Simulation summary

With HSE, we obtain for C10H10Br2HgN6O2 [P-1] a computed band gap E_g of 3.16 eV.
With HSE, we obtain for (C4H8N10)Cl2·2H2O [P-1] a computed band gap E_g of 3.37 eV.
With HSE, we obtain for Li2MgSnCl6 [R3] a computed band gap E_g of 4.47 eV.
With HSE, we obtain for Rb2LiAmCl6 [Fm-3m] a computed band gap E_g of 2.98 eV.
Calculations on Sr2TcO4 [I4/mmm] with HSE yield a computed band gap E_g of 2.81 eV.
Calculations on SmFeB4 [Pbam] with r²SCAN (remark: 4f levels left out) yield a computed band gap E_g of 0.00 eV.
With HSE, we obtain for RbSnVBr6 [P312] a computed band gap E_g of 1.05 eV.
With HSE, we obtain for FrMnFeF6 [Imma] a computed band gap E_g of 1.82 eV.